We ran r2SCAN ΔSCF on r2SCAN+rVV10 geometries on a surface Ru atom (bonded to H and 9 Ru; level with the adsorbate-free surface's top heavy atom; one of 4 alike) beside reacted SiH3Cl (split into ClSi (on Ru) and 3 × H (on Ru)) on adsorbate-free Ru(0001) (coverage 0.99 per nm²) (remark: its lab check passed, but had no case like this; other products may be lower) and found that its core-level Ru 3d5/2 binding energy (from the Fermi level, calibrated to one measured line) is 279.69 eV, its core-level Ru 3d5/2 binding-energy shift (relative to the substrate's own line) is -0.30 eV, its initial-state part of the Ru 3d5/2 shift (relative to the substrate's own line) is -0.24 eV and its final-state (screening) part of the Ru 3d5/2 shift (relative to the substrate's own line) is -0.06 eV.